ωB97X-D3(BJ) predicts that gaseous TaH (name: tantalum monohydride) (remark: a ground state's spin is unsure) has a Ta–H separation of 1.749 Å.